Relaxed structures from a DFT study of these cases:
- an O vacancy with added F near the interface of amorphous ZrO2 on amorphous Al2O3
- an O vacancy near the interface of amorphous ZrO2 on amorphous Al2O3

They can include metastable forms and reference structures, such as a clean host or a free molecule. Learned potentials proposed many of the starting structures, and made any amorphous part.

A periodic cell (Al52FO157Zr40, net moment 1 μB), relaxed in r2SCAN:
250
Lattice="11 0 0 0 11 0 0 0 23.5601" pbc="T T T"
Al 3.294 7.095 0.108
O 0.718 4.475 0.152
Zr 0.038 6.527 0.175
Zr 4.626 2.184 0.389
Zr 1.118 9.421 0.382
O 9.61 3.072 0.51
O 7.12 7.252 0.47
O 2.312 0.107 0.568
O 3.734 5.362 0.558
Zr 8.14 1.756 0.81
O 10.13 8.249 1.07
Zr 8.076 8.891 1.071
Zr 4.516 9.928 1.069
O 1.686 7.516 1.306
O 4.402 7.705 1.446
O 8.645 10.907 1.4
O 0.854 1.902 1.649
O 7.448 4.971 1.574
O 6.347 9.785 1.764
Zr 5.359 5.716 1.886
O 4.365 0.991 1.966
O 5.011 3.589 1.975
O 10.257 5.836 2.132
Zr 0.031 3.763 2.163
O 0.759 9.789 2.394
O 6.984 1.552 2.559
Zr 2.078 0.525 2.731
O 3.344 9.792 2.737
Zr 10.694 7.993 3.087
O 8.538 8.909 3.122
O 1.592 4.215 3.202
O 6.674 6.691 3.345
Zr 3.039 7.846 3.311
Zr 8.315 5.326 3.382
O 3.961 6.042 3.397
Zr 5.22 2.29 3.535
O 9.507 3.568 3.534
Zr 7.497 10.751 3.484
O 1.319 7.018 3.961
O 3.316 1.499 4.069
O 6.971 3.887 4.147
O 9.159 0.737 4.165
O 9.409 6.937 4.399
O 6.062 9.524 4.425
O 1.017 0.704 4.462
O 4.423 3.775 4.654
Zr 2.695 4.901 4.705
Zr 7.477 7.922 4.869
Zr 8.428 2.486 5.013
O 10.923 8.907 5.006
O 6.588 1.361 5.095
O 3.494 8.306 5.283
Zr 10.461 10.797 5.506
O 8.457 9.725 5.59
O 7.495 5.964 5.666
Zr 2.432 1.35 5.917
O 1.938 3.314 5.857
Zr 5.863 4.658 5.882
Zr 4.868 9.527 6.142
O 4.281 0.483 6.241
O 10.047 5.096 6.178
Zr 10.879 7.085 6.158
O 10.064 2.021 6.258
O 1.568 5.806 6.264
O 4.173 5.817 6.256
O 7.535 3.404 6.652
O 6.538 8.351 6.675
O 1.388 10.865 6.799
O 4.86 3.244 7.144
Zr 0.498 4.063 7.175
Zr 5.926 1.517 7.37
Zr 3.083 7.051 7.393
O 1.169 8.076 7.431
Zr 8.409 5.24 7.549
O 10.006 10.404 7.533
O 9.332 7.334 7.598
Zr 7.877 9.741 7.568
O 7.921 0.845 7.66
O 6.365 5.322 7.908
O 5.894 10.465 7.911
O 3.795 8.89 7.965
O 1.012 2.268 8.126
Zr 9.744 1.578 8.315
O 9.694 3.701 8.375
Zr 0.807 9.828 8.468
O 0.481 5.535 8.602
O 3.876 1.098 8.839
Zr 5.015 4.267 8.949
O 6.181 2.505 9.215
O 3.033 3.778 9.341
O 4.062 6.209 9.264
O 8.418 9.304 9.487
Zr 4.306 10.172 9.529
O 8.527 5.644 9.572
O 10.932 0.503 9.651
Zr 2.172 1.854 9.767
Zr 9.487 7.445 9.911
O 2.204 10.447 9.861
Zr 1.9 5.485 9.951
O 0.134 8.645 10.054
O 5.772 8.554 10.128
O 9.047 2.147 10.169
O 0.863 3.77 10.637
Zr 9.591 4.115 10.594
O 2.312 7.37 10.585
O 5.824 0.04 10.68
O 5.434 4.156 11.038
Zr 4.478 7.342 10.997
Zr 5.635 1.98 11.106
O 10.565 6.086 11.169
Zr 7.298 9.672 11.175
O 3.697 1.804 11.421
O 3.72 9.198 11.446
Zr 10.182 0.913 11.534
O 8.428 7.89 11.583
Zr 1.58 9.023 11.631
O 1.296 1.499 11.748
O 8.188 0.384 11.96
O 8.164 4.46 12.082
Al 6.457 4.877 12.241
O 6.117 6.616 12.182
O 10.209 2.846 12.297
O 10.934 10.113 12.341
Al 0.922 3.298 12.359
F 3.286 5.94 12.383
Al 2.747 1.303 12.887
O 6.455 2.184 12.943
Al 10.784 6.315 12.914
Al 7.525 7.384 13.098
O 1.136 7.499 13.122
O 6.947 9.141 13.148
O 0.726 4.856 13.286
O 2.115 10.525 13.388
Al 8.088 1.389 13.528
O 2.226 2.943 13.564
O 9.074 6.327 13.673
O 4.247 0.688 13.78
O 9.813 0.8 13.848
Al 2.672 6.676 13.915
O 6.577 4.688 14.014
Al 8.363 4.592 14.108
Al 0.317 10.709 14.078
O 3.537 8.241 14.154
Al 5.604 1.579 14.404
Al 3.581 10.069 14.414
O 8.622 2.87 14.459
O 7.008 0.506 14.71
O 4.346 5.922 14.691
Al 6.852 9.73 14.823
Al 1.517 4.103 14.87
O 6.761 7.352 14.892
O 0.839 1.221 15.095
Al 10.207 2.16 15.091
Al 4.904 7.585 15.195
Al 5.381 4.67 15.302
O 1.927 5.848 15.327
O 5.183 9.536 15.428
O 10.81 9.664 15.407
O 5.199 2.874 15.544
O 10.823 3.844 15.517
O 8.22 9.197 15.81
O 3.049 10.81 15.941
O 8.398 5.233 15.957
Al 8.19 7.316 16.068
Al 2.175 1.344 16.235
O 2.381 3.203 16.194
O 9.972 7.089 16.369
O 9.599 1.231 16.481
Al 9.313 10.427 16.54
Al 10.213 5.192 16.617
Al 0.047 8.463 16.685
O 4.337 7.42 16.868
O 5.828 4.907 17.064
Al 2.204 6.242 17.054
Al 4.353 10.308 17.155
Al 5.471 2.443 17.309
O 5.25 0.775 17.37
O 1.611 7.924 17.355
O 7.217 2.855 17.526
Al 7.622 4.66 17.497
O 0.665 5.511 17.584
Al 8.476 1.658 17.74
O 7.362 7.169 17.672
O 10.33 9.693 17.818
O 8.01 10.971 17.811
O 2.446 1.537 17.947
Al 2.506 3.38 17.987
Al 5.625 7.649 18.015
O 9.53 4.354 18.094
O 3.163 5.191 18.114
O 5.562 9.379 18.204
O 2.985 10.063 18.385
O 4.375 3.17 18.588
Al 4.884 4.993 18.644
Al 2.139 8.655 18.885
Al 6.932 10.2 18.924
O 1.125 3.539 19.151
O 7.58 5.106 19.245
O 9.102 2.042 19.313
Al 0.101 5.048 19.252
Al 2.668 0.487 19.446
O 5.313 6.595 19.37
Al 10.678 10.361 19.421
Al 8.009 6.928 19.455
O 0.841 0.61 19.748
O 9.745 6.804 19.662
O 7.685 8.804 19.718
Al 8.772 3.818 19.764
O 0.67 8.968 19.839
O 1.114 6.21 20.202
O 3.035 7.897 20.174
O 6.685 0.399 20.273
Al 0.972 2.285 20.387
O 2.727 1.981 20.47
O 5.319 4.423 20.453
Al 3.957 3.195 20.575
Al 0.007 7.533 20.611
O 9.431 10.771 20.565
Al 8.242 1.262 20.711
O 10.206 4.22 20.742
O 3.721 10.602 20.767
O 7.794 3.019 21.041
Al 2.686 6.285 21.021
Al 5.708 6.062 21.182
O 7.275 6.912 21.188
Al 5.259 0.242 21.433
O 2.962 4.498 21.351
Al 7.251 8.648 21.43
Al 3.952 8.844 21.398
O 5.039 2.195 21.595
O 5.658 9.323 21.675
Al 6.351 3.439 21.852
O 4.312 6.921 21.947
O 0.419 2.389 22.091
O 0.072 8.047 22.316
Al 9.517 10.612 22.319
O 8.452 0.994 22.479
Al 10.32 3.829 22.552
O 6.353 5.045 22.606
O 8.411 9.268 22.596
O 1.947 6.323 22.681
O 9.41 5.484 22.951
Al 2.478 4.507 23.118
O 3.119 8.883 23.067
O 0.063 10.928 23.059
O 5.097 0.289 23.212
O 2.742 2.731 23.429
Al 1.246 1.489 23.474
O 6.569 2.662 23.496
Al 7.733 5.698 23.5

A periodic cell (Al52FO157Zr40, charge +2, net moment 1 μB), relaxed in HSE06:
250
Lattice="11 0 0 0 11 0 0 0 23.5601" pbc="T T T"
O 0.717 4.512 0.149
Zr 0.018 6.542 0.207
Zr 1.087 9.469 0.346
Zr 4.618 2.224 0.435
O 2.287 0.137 0.541
O 9.598 3.069 0.524
O 3.863 5.369 0.505
O 6.993 7.173 0.543
Zr 8.097 1.786 0.78
O 9.913 8.189 1.025
Zr 7.946 8.853 0.989
Zr 4.416 9.992 1.057
O 8.499 10.914 1.378
O 1.362 7.63 1.483
O 4.307 7.731 1.458
O 7.423 4.943 1.605
O 0.853 1.937 1.651
O 6.239 9.761 1.738
Zr 5.382 5.741 1.938
O 4.312 1.02 1.998
O 4.99 3.623 2.05
O 10.179 5.751 2.106
Zr 10.991 3.784 2.171
O 0.591 9.946 2.292
O 6.937 1.604 2.583
Zr 2.016 0.582 2.747
O 3.193 9.808 2.693
Zr 10.644 8.155 2.975
O 1.602 4.29 3.112
O 8.467 8.941 3.075
Zr 2.955 7.865 3.271
Zr 7.441 10.756 3.332
Zr 8.348 5.34 3.373
O 3.913 6.087 3.386
O 6.674 6.665 3.407
Zr 5.173 2.339 3.605
O 9.512 3.578 3.603
O 1.202 7.096 4.013
O 3.252 1.607 4.095
O 9.008 0.703 4.245
O 7.001 3.943 4.231
O 9.434 6.985 4.349
O 0.961 0.744 4.478
O 6.111 9.623 4.458
Zr 2.713 4.876 4.61
O 4.462 3.869 4.737
Zr 7.513 7.946 4.863
O 10.933 9.035 4.884
Zr 8.362 2.506 5.039
O 6.455 1.551 5.242
O 3.497 8.331 5.169
Zr 10.38 10.84 5.545
O 1.814 3.388 5.737
O 7.603 6.006 5.737
O 8.541 9.592 5.709
Zr 2.33 1.405 5.94
Zr 0.075 7.167 5.89
Zr 5.934 4.733 5.982
Zr 4.831 9.477 6.098
O 1.721 5.888 6.161
O 4.156 0.427 6.261
O 10.006 1.918 6.327
O 10.309 5.272 6.371
O 4.277 5.897 6.469
O 6.525 8.328 6.632
O 7.796 3.523 6.72
O 1.302 10.887 6.795
O 4.954 3.303 7.216
Zr 0.804 4.205 7.317
Zr 5.789 1.422 7.392
O 1.144 8.115 7.362
Zr 2.991 6.936 7.54
Zr 8.566 5.301 7.551
Zr 7.856 9.669 7.59
O 9.941 10.441 7.606
O 7.817 0.798 7.728
O 9.378 7.372 7.752
O 3.778 8.778 7.949
O 5.856 10.356 7.872
O 1.562 2.353 7.984
O 6.494 5.345 7.997
Zr 9.564 1.66 8.306
Zr 0.756 9.889 8.414
O 10.059 3.795 8.462
O 1.604 5.622 8.633
O 4.028 1.007 8.847
Zr 5.217 4.246 9.021
O 6.202 2.422 9.175
O 3.972 6.317 9.488
Zr 4.365 10.067 9.472
O 10.916 0.696 9.57
O 8.635 5.637 9.607
O 8.428 9.22 9.556
Zr 2.35 1.78 9.745
O 3.334 3.686 9.75
Zr 9.54 7.468 9.812
O 2.19 10.489 9.776
O 0.317 8.54 10.039
O 9.033 2.303 10.247
O 5.832 8.508 10.254
Zr 2.26 5.29 10.512
O 0.903 3.801 10.613
O 5.943 10.976 10.587
Zr 9.684 4.197 10.727
O 5.9 4.005 10.978
Zr 5.738 1.895 11.089
O 10.527 6.141 11.23
Zr 4.546 7.339 11.206
Zr 7.346 9.686 11.218
O 3.646 9.19 11.27
O 3.821 1.627 11.433
Zr 10.229 1.047 11.522
O 2.388 7.101 11.63
Zr 1.559 9.1 11.612
O 1.385 1.52 11.692
O 8.712 7.946 11.826
O 8.232 0.4 11.947
F 3.948 5.33 11.887
O 6.214 6.572 12.218
O 10.957 10.234 12.246
O 8.319 4.583 12.302
Al 6.562 4.835 12.312
O 10.38 2.955 12.388
Al 1.105 3.291 12.358
Al 10.079 7.057 12.695
Al 2.808 1.213 12.865
O 6.463 2.097 12.984
O 1.444 4.995 13.036
O 6.84 9.133 13.127
Al 7.4 7.428 13.211
O 0.602 7.764 13.229
O 2.096 10.47 13.376
Al 2.043 6.699 13.513
Al 8.082 1.317 13.581
O 2.318 2.804 13.597
O 4.258 0.558 13.774
O 9.836 0.826 13.801
O 8.842 6.541 13.918
O 3.384 8.068 13.995
O 6.541 4.611 14.083
Al 0.293 10.713 14.069
Al 8.361 4.555 14.197
Al 5.601 1.45 14.401
Al 3.531 9.985 14.419
O 8.616 2.825 14.481
O 6.991 0.384 14.734
O 4.361 5.654 14.654
Al 1.726 4.127 14.794
O 6.573 7.368 14.913
Al 6.749 9.603 14.86
Al 10.255 2.189 15.035
O 0.845 1.208 15.08
Al 4.705 7.482 15.113
O 2.189 5.891 15.235
O 10.919 3.957 15.285
Al 5.423 4.428 15.415
O 5.034 9.406 15.353
O 10.759 9.674 15.393
O 5.231 2.658 15.653
O 8.19 9.124 15.769
O 3.065 10.83 15.942
O 8.434 5.172 15.956
Al 8.218 7.239 15.962
Al 2.172 1.366 16.212
O 2.429 3.212 16.174
O 9.633 1.245 16.436
O 9.993 7.067 16.363
Al 9.279 10.416 16.506
Al 10.297 5.209 16.57
Al 0.026 8.469 16.689
O 4.193 7.221 16.79
Al 2.373 6.307 17.026
O 5.844 4.859 17.083
Al 4.243 10.291 17.222
Al 5.531 2.299 17.444
O 1.602 7.944 17.355
Al 7.65 4.697 17.527
O 0.778 5.512 17.49
O 7.248 2.85 17.56
O 7.355 7.051 17.576
O 7.984 0.002 17.724
O 5.345 0.608 17.662
Al 8.536 1.667 17.714
O 10.306 9.709 17.801
O 2.471 1.541 17.92
Al 5.594 7.513 17.879
Al 2.527 3.384 17.98
O 5.467 9.231 18.035
O 9.6 4.401 18.076
O 3.191 5.144 18.124
O 2.902 10.076 18.416
O 4.403 3.112 18.594
Al 4.892 4.918 18.665
Al 6.723 10.309 18.731
Al 2.061 8.663 18.914
O 1.126 3.547 19.107
Al 0.139 5.061 19.184
O 9.136 2.036 19.3
O 7.614 5.11 19.267
O 5.309 6.553 19.297
Al 7.987 6.993 19.389
Al 10.629 10.385 19.411
Al 2.604 0.528 19.459
O 7.556 8.889 19.538
O 9.713 6.877 19.636
O 0.784 0.654 19.726
Al 8.797 3.814 19.769
O 0.613 8.995 19.864
O 6.632 0.413 20.232
O 1.077 6.229 20.217
O 2.991 7.921 20.19
Al 0.9 2.337 20.382
O 2.666 2.025 20.468
O 5.274 4.426 20.452
Al 3.899 3.219 20.632
Al 10.956 7.549 20.629
O 9.381 10.761 20.567
Al 8.205 1.245 20.669
O 10.243 4.189 20.733
O 3.674 10.658 20.76
O 7.764 2.993 20.986
Al 2.649 6.313 21.04
Al 5.759 6.081 21.108
O 7.247 7.035 21.095
Al 7.196 8.777 21.258
Al 5.222 0.289 21.433
O 2.919 4.541 21.384
Al 3.918 8.915 21.36
O 5.004 2.224 21.618
O 5.609 9.392 21.639
Al 6.344 3.447 21.82
O 4.357 6.942 21.882
O 0.413 2.399 22.114
O 0.07 8.039 22.341
Al 9.45 10.618 22.32
O 8.402 1.016 22.467
O 6.452 5.068 22.495
Al 10.326 3.847 22.564
O 8.302 9.289 22.552
O 2.009 6.398 22.775
O 9.4 5.487 22.956
O 3.131 8.892 23.064
O 10.999 10.916 23.058
O 5.049 0.337 23.226
Al 2.493 4.553 23.158
Al 1.256 1.541 23.482
O 6.54 2.713 23.5
O 2.754 2.777 23.46
Al 7.731 5.668 23.534
Al 3.525 7.09 23.522

A periodic cell (Al52FO157Zr40, charge +1), relaxed in HSE06:
250
Lattice="11 0 0 0 11 0 0 0 23.5601" pbc="T T T"
Al 3.251 7.136 0.129
O 0.677 4.51 0.172
Zr 10.989 6.557 0.179
Zr 4.598 2.219 0.422
Zr 1.07 9.472 0.386
O 9.576 3.08 0.548
O 7.051 7.255 0.506
O 2.274 0.146 0.586
O 3.707 5.415 0.59
Zr 8.098 1.774 0.804
O 10.044 8.275 1.055
Zr 8.003 8.907 1.055
Zr 4.455 9.973 1.097
O 1.577 7.575 1.314
O 8.551 10.921 1.4
O 4.331 7.753 1.488
O 7.401 5.003 1.594
O 0.845 1.949 1.676
O 6.281 9.798 1.776
Zr 5.338 5.759 1.903
O 4.306 1.036 1.996
O 4.981 3.63 2.013
O 10.211 5.838 2.116
Zr 0.009 3.802 2.17
O 0.702 9.871 2.362
O 6.941 1.579 2.575
Zr 2.074 0.588 2.75
O 3.289 9.832 2.778
Zr 10.67 8.088 3.033
O 8.489 8.936 3.109
O 1.589 4.255 3.191
Zr 8.322 5.356 3.368
O 3.95 6.092 3.421
O 6.661 6.692 3.402
Zr 3.029 7.896 3.358
Zr 7.468 10.773 3.453
Zr 5.216 2.34 3.575
O 9.514 3.619 3.571
O 1.274 7.144 3.936
O 9.118 0.752 4.12
O 3.335 1.548 4.133
O 6.997 3.915 4.177
O 9.437 6.971 4.37
O 1.006 0.783 4.452
O 6.073 9.56 4.459
Zr 2.746 4.877 4.64
O 4.496 3.854 4.702
Zr 7.511 7.95 4.859
O 10.899 8.98 4.934
Zr 8.415 2.497 4.995
O 6.569 1.428 5.161
O 3.536 8.264 5.324
Zr 10.436 10.854 5.479
O 8.478 9.753 5.611
O 7.621 5.988 5.677
Zr 2.388 1.366 5.947
O 1.97 3.38 5.857
Zr 5.973 4.712 5.928
Zr 10.987 7.17 6.022
O 1.693 5.923 6.104
Zr 4.897 9.508 6.166
O 10.009 1.896 6.25
O 10.328 5.185 6.322
O 4.194 0.446 6.394
O 4.261 5.805 6.474
O 7.759 3.521 6.652
O 6.61 8.349 6.663
O 1.345 10.83 6.71
O 5.042 3.281 7.163
Zr 0.825 4.193 7.332
Zr 3.008 6.997 7.424
O 1.199 8.141 7.369
Zr 5.946 1.499 7.485
Zr 8.599 5.289 7.518
O 10.031 10.432 7.52
O 9.508 7.346 7.62
Zr 7.952 9.724 7.569
O 7.933 0.829 7.789
O 6.532 5.394 7.948
O 5.95 10.399 7.898
O 1.314 2.228 8.014
O 3.892 8.763 7.966
Zr 9.78 1.59 8.28
O 10.02 3.771 8.393
Zr 0.862 9.902 8.427
O 1.55 5.7 8.547
Zr 5.201 4.33 8.94
O 4.369 1.204 9.033
O 6.408 2.647 9.201
O 3.253 3.718 9.366
O 2.405 10.732 9.436
O 8.752 5.681 9.547
O 4.005 6.261 9.483
O 8.577 9.247 9.485
Zr 4.447 10.131 9.471
O 10.94 0.475 9.615
Zr 2.373 1.832 9.752
Zr 9.661 7.454 9.926
O 9.149 2.183 10.147
O 0.528 8.523 10.14
O 5.882 8.585 10.187
Zr 2.236 5.25 10.383
O 0.867 3.733 10.47
Zr 9.688 4.087 10.611
O 5.951 10.972 10.729
Zr 5.641 1.929 10.955
O 5.504 4.162 11.014
Zr 4.681 7.325 11.091
O 3.493 9.025 11.097
O 10.749 6.05 11.155
Zr 7.464 9.668 11.172
Zr 10.29 0.98 11.514
O 3.77 1.627 11.456
O 1.409 1.496 11.648
O 8.606 7.86 11.591
O 8.322 0.373 11.915
F 2.841 4.003 11.896
O 2.896 6.564 11.932
Zr 1.533 8.92 11.917
O 8.251 4.421 12.066
Al 6.551 4.789 12.23
O 6.27 6.56 12.158
O 10.382 2.89 12.259
Al 1.137 3.298 12.315
O 0.003 10.141 12.343
O 6.464 2.132 12.828
Al 2.772 1.236 12.912
Al 10.78 6.228 12.93
Al 7.644 7.34 13.088
O 7.063 9.091 13.1
O 0.869 4.862 13.276
O 0.954 7.532 13.267
Al 8.11 1.371 13.467
O 2.112 10.506 13.453
O 9.112 6.244 13.672
O 4.255 0.636 13.808
O 9.878 0.845 13.794
O 2.062 2.691 13.756
Al 2.637 6.616 13.806
O 6.6 4.628 13.996
Al 8.378 4.557 14.15
O 3.473 8.237 14.062
Al 0.293 10.727 14.159
Al 5.624 1.572 14.313
O 8.63 2.837 14.406
O 4.347 5.895 14.439
Al 3.612 10.052 14.482
O 7.019 0.482 14.628
O 6.785 7.295 14.834
Al 6.857 9.709 14.758
Al 1.499 4.059 14.91
Al 10.191 2.143 15.112
Al 4.891 7.562 15.082
Al 5.344 4.653 15.226
O 0.746 1.119 15.301
O 1.983 5.815 15.315
O 5.196 9.451 15.284
O 10.725 9.621 15.395
O 5.181 2.843 15.483
O 10.784 3.853 15.502
O 8.162 9.185 15.821
O 8.378 5.2 15.962
O 3.075 10.819 15.993
Al 8.144 7.323 16.079
Al 2.152 1.347 16.292
O 2.353 3.195 16.253
O 9.461 1.218 16.445
O 9.914 7.087 16.388
Al 10.175 5.194 16.635
Al 9.242 10.418 16.56
O 4.328 7.324 16.745
Al 10.994 8.46 16.698
O 5.755 4.877 17.009
Al 2.185 6.248 17.038
Al 5.423 2.476 17.282
Al 4.245 10.406 17.306
O 1.574 7.932 17.364
O 5.247 0.798 17.467
O 7.168 2.87 17.5
Al 7.555 4.666 17.481
O 0.636 5.523 17.572
O 7.292 7.148 17.649
Al 8.384 1.642 17.735
O 10.3 9.722 17.817
O 7.944 10.952 17.826
Al 5.553 7.631 17.947
O 2.446 1.536 17.999
Al 2.486 3.389 18.031
O 9.51 4.377 18.123
O 3.117 5.209 18.135
O 5.457 9.363 18.166
O 2.881 10.085 18.458
O 4.343 3.192 18.589
Al 4.838 4.999 18.636
Al 2.044 8.657 18.92
Al 6.818 10.216 18.91
O 1.091 3.556 19.162
Al 0.057 5.051 19.244
O 7.512 5.1 19.225
O 9.018 2.042 19.299
O 5.259 6.609 19.335
Al 7.919 6.933 19.448
Al 10.615 10.392 19.431
Al 2.585 0.516 19.522
O 9.653 6.82 19.679
O 7.573 8.813 19.689
O 0.766 0.651 19.79
Al 8.722 3.82 19.759
O 0.578 8.981 19.855
O 1.038 6.227 20.219
O 2.958 7.923 20.206
O 6.611 0.401 20.287
Al 0.906 2.336 20.424
O 2.663 2.022 20.512
O 5.255 4.451 20.465
Al 3.899 3.23 20.617
Al 10.916 7.54 20.622
O 9.359 10.778 20.571
Al 8.172 1.268 20.707
O 10.167 4.187 20.75
O 3.658 10.633 20.808
O 7.734 3.027 21.034
Al 2.613 6.313 21.044
Al 5.641 6.084 21.186
O 7.199 6.939 21.183
O 2.908 4.536 21.385
Al 7.178 8.679 21.405
Al 3.892 8.866 21.421
Al 5.2 0.262 21.466
O 4.984 2.228 21.631
O 5.593 9.352 21.691
Al 6.307 3.461 21.86
O 4.256 6.955 21.955
O 0.39 2.419 22.138
O 0.004 8.048 22.322
Al 9.459 10.626 22.322
O 8.406 1.02 22.484
Al 10.277 3.847 22.578
O 6.311 5.067 22.607
O 8.329 9.291 22.594
O 1.904 6.358 22.714
O 9.362 5.492 22.961
O 3.075 8.919 23.1
O 0.004 10.942 23.066
O 5.046 0.323 23.247
Al 2.446 4.55 23.152
Al 1.226 1.538 23.506
O 6.532 2.688 23.515
O 2.728 2.779 23.468
Al 7.686 5.713 23.509
